DFT results

HSE06 gives LiBaAgS2 in I-4m2 a calculated band gap of 2.30 eV.
PBE gives Ag2Y2CdTe5 in R3m a calculated band gap of 0.97 eV.
DD-r2SCANH with spin-orbit coupling predicts that LuBiWO₆ in Cc, no. 9 has a calculated band gap of 4.46 eV.
PBE predicts that La₃Y₄Pd₃ in P6₃mc, no. 186 has a calculated band gap of 0.00 eV.
HSE06 gives La₂CeO₅ in Pnma, no. 62 a calculated band gap of 3.61 eV.
HSE06 gives LuYO₃ in Cm, no. 8 a calculated band gap of 5.59 eV.
r2SCAN+rVV10 gives BeHCl in P21/c a calculated band gap of 5.74 eV.
evGW0 gives LiZn₂InSe₄ in P-42m, no. 111 a calculated band gap of 2.51 eV.